Simulation summary

## amorphous organosilicate dielectric (SiCOH) averaging 0.67 methyl groups per silicon atom (simulated as Si<sub>27</sub>C<sub>18</sub>O<sub>45</sub>H<sub>54</sub>), reaction Si-CH3 + HCl → Si-Cl + CH4 of one molecule with one Si-CH3 bond, at one 1.84 Å bond picked as typical, with the attacked Si bonded to 3 O and 1 C, and the leaving C to 3 H and 1 Si at angles of 107°, 112° and 113° to the bond
PBE0-D3(BJ) on r2SCAN+rVV10 geometries results
remark: not checked against measurements; the glass is a bond-switching model
energy of the pre-reaction complex relative to the gas-phase molecule and the bare glass: 0.02 eV